First-principles data

Lu5YN4 (space group P-3m1, #164) by r2SCAN meta-GGA → shear modulus μ 61 GPa, E 155 GPa
CsDyZnTe3 (space group Cmcm, #63) by r2SCAN+rVV10 → shear modulus μ 15 GPa, E 37 GPa
Bi2P3N7 (space group P-421m, #113) by r2SCAN meta-GGA → shear modulus μ 98 GPa, E 239 GPa
LuSc5Au6Sb8 (space group P1, #1) by r2SCAN+rVV10 → shear modulus μ 40 GPa, E 104 GPa
Ti3Bi (space group Pm-3n, #223) by r2SCAN meta-GGA → shear modulus μ 55 GPa, E 141 GPa
Mg4VO5 (space group C2/m, #12) by r2SCAN+U → shear modulus μ 129 GPa, E 310 GPa
LaMoBO6 (space group P21, #4) by r2SCAN meta-GGA → shear modulus μ 37 GPa, E 100 GPa
Cu4Ti11S24 (space group R-3, #148) by r2SCAN meta-GGA → shear modulus μ 31 GPa, E 78 GPa
LiAgCl2 (space group R-3m) by r2SCAN+rVV10 → shear modulus μ 13 GPa, E 36 GPa
TlLa2I2 (space group P-3m1) by r2SCAN+rVV10 → shear modulus μ 8 GPa, E 22 GPa
Cr2(SO4)3 (space group R-3) by r2SCAN+U → shear modulus μ 45 GPa, E 110 GPa
MgAlSiP3 (space group Cm, #8) by r2SCAN meta-GGA → shear modulus μ 41 GPa, E 106 GPa